Calculated properties

At the r²SCAN+rVV10 level, t-HfO2:Ba (P42/nmc) with 6.25% Ba on the cation sublattice and 3.12% charge-compensating V_O on the O sublattice (lattice-matched to the polar phase's (001) plane under -2% biaxial strain, own minimum-energy orientation, cation disorder from a single Hf30Ba2O62 SQS) (remark: the tetragonal cell is distorted, and is tetragonal only on average) shows a mean BEC of Ba of 2.85 e, a mean BEC of Hf of 5.19 e and a mean BEC of O of -2.60 e.